Simulation summary

La3YRu8P8 [P4/mmm]; r²SCAN; average net Bader charge per La atom 1.59 e; average net Bader charge per Y atom 1.76 e; average net Bader charge per Ru atom -0.24 e; average net Bader charge per P atom -0.58 e
MgSr15Ba4 [No. 123]; r²SCAN; average volume per atom 56.4 Å3/atom
Ga2Cr2V3 [No. 12]; r²SCAN; resistivity–mean free path product along the worst axis 58.5 ×10⁻¹⁶ Ω m²
RhPdAgF6 [No. 102]; r²SCAN; NN Rh–F separation 1.99 angstrom; NN Pd–F separation 2.19 angstrom; NN Ag–F separation 2.29 angstrom
IrTl2K2O6 [No. 12]; HSE06; theoretical energy gap for one spin direction 1.70 eV
CoMn3V4 [No. 47]; r²SCAN; n(V 3d) per atom summed over filled states 3.9; occupied V 3d band centre relative to E_F -2.11 eV; n(Mn 3d) per atom summed over filled states 5.8; occupied Mn 3d band centre relative to E_F -2.55 eV; n(Co 3d) per atom summed over filled states 7.8; occupied Co 3d band centre relative to E_F -2.42 eV
Pt3CrY2Ge4 [No. 115]; r²SCAN; net magnetization 0.00 μB per atom
C12H7NO3 [No. 2]; r2SCAN+rVV10 shifted to the HSE06 gap; long-wavelength index of refraction 1.98; electronic part of the relative permittivity (ε_el) 3.91; index of refraction at 589 nm 2.13; static electronic birefringence 0.818; birefringence at 589 nm 1.092; direct-transition absorption onset at α = 1 × 10⁴ cm⁻¹ 2.96 eV
La2NbIr4Ge3 [P-4m2]; r²SCAN; L* value 73; redness (a*) 0.00; yellowness (b*) -3; CIELAB chroma C* 3
SnTlAsTe3 [No. 11]; r2SCAN+rVV10; N(E_F) including spin-orbit coupling 0.12 per eV per atom
ZrPaBa2O6 [No. 123]; r²SCAN; hyperbolic window width 0.52 eV; mean imaginary part of the interband dielectric function from 800 to 2500 nm 0.63
HgKI3 [No. 33]; r2SCAN+rVV10; energy spacing of the two uppermost valence bands 0.05 eV
C16H13Br2ClN2O3 [P21]; r2SCAN+rVV10; ΔH_f -0.18 eV atom⁻¹
Cu2Pd5Fe [No. 42]; r²SCAN; resistivity–mean free path product along the worst axis 16.4 ×10⁻¹⁶ Ω m²; degree of spin polarization of the current 51 %
MoNbZr2C4 [No. 160]; r²SCAN; NN Mo–C separation 2.21 angstrom; NN Nb–C separation 2.24 angstrom; NN Zr–C separation 2.32 angstrom
TaHfB3 [No. 63]; r²SCAN; resistivity–mean free path product along the worst axis 25.9 ×10⁻¹⁶ Ω m²
Ag5Cu2 [No. 139]; r²SCAN; resistivity–mean free path product along the worst axis 9.67 ×10⁻¹⁶ Ω m²
GaAu6Y [No. 12]; r²SCAN; N_4d(E_F) of Y in states/(eV·Y atom) 0.51; N_5d(E_F) of Au in states/(eV·Au atom) 0.073; N_4s(E_F) of Ga in states/(eV·Ga atom) 0.081; N_4p(E_F) of Ga in states/(eV·Ga atom) 0.42
Fe2Ge [No. 139]; r²SCAN; hyperbolic window width 0.00 eV; mean imaginary part of the interband dielectric function from 800 to 2500 nm 30
In3Y2 [No. 43]; r²SCAN; resistivity–mean free path product along the worst axis 34.7 ×10⁻¹⁶ Ω m²
Pd2BaAs2 [No. 129]; r²SCAN; main component V_zz of the EFG tensor at Ba -0.61 ×10²¹ V/m²; EFG asymmetry parameter η at the Ba site 0.00; Ba quadrupolar coupling magnitude 3.45 MHz; Ba NQR frequency ν_NQR (highest line) 1.73 MHz
Ga4CuRuSc2 [No. 38]; r²SCAN; absorption cross section per unit volume of a small sphere in water from 400 to 700 nm 14 μm²/μm³; absorption cross section per unit volume of a small sphere in water from 700 to 1350 nm 5.5 μm²/μm³
PaS2I [No. 59]; r2SCAN shifted to the HSE06 gap+SOC; refractive index n along [100] at λ = 589 nm 3.30; n_b(589 nm) 3.27; refractive index n in the crystallographic c direction at λ = 589 nm 3.56
CrMo3 [No. 65]; r²SCAN; N_4d(E_F) of Mo in states/(eV·Mo atom) 0.27; N_3d(E_F) of Cr in states/(eV·Cr atom) 0.27